Calculated properties

[DFT-r2SCAN] delta-niobium mononitride, (100) face: specific surface energy = 1.2 J m⁻²